First-principles data

With r2SCAN+rVV10, we obtain for niobium diantimonide (20-1) (C2/m) on a gallium antimonide (110) (F-43m) substrate a shortest interfacial contact distance of 2.67 Å and an interface dipole barrier of 0.37 eV.